Simulation summary

[ωB97M-V//ωB97X-D3(BJ)] gaseous AlF2, name: aluminium difluoride: adiabatic ionization energy = 8.57 eV
[rev-vdW-DF2] the reaction CH2OH* → HCHO* + H* on Ir(111) (remark: this method missed its lab check): activation barrier from the adsorbed reactant = 0.70 eV
[HSE06] PZT 50/50 (R3m), substitutional H on the O site (HO), on the 9b site with 1 Ti + 1 Zr neighbours at a mean 2.05 Å, with the pure elements as reservoirs (remark: not checked against measurements): formation energy with Fermi level in mid gap = 3.33 eV, most stable charge with Fermi level in mid gap = 1 e, formation energy with Fermi level at valence band top (charge +1) = 1.36 eV, formation energy with Fermi level at valence band top (charge 0) = 4.42 eV, formation energy with Fermi level at valence band top (charge -1) = 8.22 eV
[rev-vdW-DF2] pristine m-WO₃(001), ordered monolayer of the phosphonic acid C11H25O3P (R-PO(OH)2 → RPO3H* + H*, R = undecyl, H* on a surface anion) (remark: this kind of calculation missed its lab check; at one density or more, protons moved, so the layer isn't quite the equation's product): packing density with the lowest energy per molecule (out of 1.84 and 3.69) = 1.84 molecules/nm²
[LAK on r2SCAN geometries] reduced-density amorphous InGaZnO₄ (ρ = 4.75 g cm⁻³), O atom (bonded to 3 In and 1 Zn; 3.67 Å from the defect) at an O vacancy (charge +2; the missing O was bonded to 1 In, 1 Ga and 1 Zn; nearest metals In at 2.4 Å, Zn at 2.5 Å, Ga at 3.0 Å, Ga at 3.4 Å and Zn at 3.8 Å) (remark: such values missed their lab check; a learned potential made the glass; includes a lasting rearrangement of the glass): quadrupole coupling C_Q of ¹⁷O = 1.71 MHz
[r2SCAN] amorphous In-Zn-O with In:Zn = 1:3, In atom (bonded to 5 O; to 6 O without the defect; 2.44 Å from the defect) at an O vacancy holding two H (charge +2; as one H on metal and a hydroxyl; the missing O was bonded to 1 In and 3 Zn; nearest metals Zn at 2.0 Å, Zn at 2.3 Å, Zn at 2.4 Å, In at 2.4 Å and Zn at 3.2 Å) (remark: not checked against measurements; a learned potential made the glass; without the cell's charged background, about 0.2 eV higher per unit of positive charge; with the core hole its sign may differ): initial-state In 1s binding-energy shift (relative to its element's mean in the defect-free film) = 0.80 eV, initial-state In 1s binding-energy shift (relative to the same atom without the defect) = 0.47 eV
[PBEsol on HSE06 geometries] monoclinic ZrO2 (P21/c), Sn on Zr's site, charge +1, spin 1/2, about C1 symmetry, nucleus: Zr with 7 O at 2.05 to 2.27 Å, 2.27 Å from the atom with the most spin (remark: the isotropic part is numerically unsure by about 3 MHz; the isotropic part lacks core polarization): isotropic ⁹¹Zr hyperfine coupling a = 5.84 MHz
[RPBE on rescaled r2SCAN geometries] niobium phosphide (I4₁md), freestanding 0.66-nm-diameter nanowire oriented along the [110] direction, 10 atoms per repeat, as Nb5P5 (remark: this method missed its lab check on elements' work functions; partly reconstructed from the ideal cut): work function = 4.26 eV
[LDA] rutile-structured TiO₂ with 2 aluminum substituted for titanium and 1 missing oxygen atom per 8 formula units, lowest arrangement found, (101) film strained 50% of the way to the lattice of MoO2, space group P1, the ideal rutile cell's axes, single domain at 0 K and fixed strain (remark: the same calculation in r2SCAN+rVV10 missed its lab check; undoped rutile TiO2 comes out much too soft): mean static permittivity = 45.6, static permittivity normal to the film = 61.8, static permittivity along a = 27.4, static permittivity along b = 29.5, static permittivity along c = 79.8
[RPBE on r2SCAN geometries] Ru_i in amorphous Ru₃₇Ta₃₇N₂₆, relaxed from the largest voids, mean over sites (remark: not checked against measurements; a learned potential made the glass): solution energy (against bulk Ru) = 1.07 eV
[r2SCAN+rVV10] bare (110)-oriented molybdenum surface, C atom (in C2H6Al; bonded to 3 H and Al, and to Mo of the surface) of the adsorbed product of the step AlMe3 → AlMe2* + Me*, coverage 0.89 per nm² (remark: the product may have lower forms): shortest bond length C-H = 1.09 Å, longest bond length C-H = 1.12 Å, bond length C-Al = 2.10 Å, bond length C-Mo (to the surface) = 2.40 Å, height above the adsorbate-free surface's top heavy atom = 2.6 Å
[LC-ωPBE-D3(BJ)/SMD//B3LYP-D4 with no outer waters] the aqueous conversion of [Cu(C10H12N2O8)]²⁻ (distorted octahedral, doublet, ligand bound by 2 amine N and 4 carboxyl O) to [Cu(C10H12N2O8)(H2O)]²⁻ (octahedral, doublet, ligand bound by 2 amine N and 3 carboxyl O), balanced by liquid water; ligand, in any protonation state: ethylenediaminetetraacetate (remark: not checked against measurements): standard Gibbs energy change at 25 °C = 14.7 kJ/mol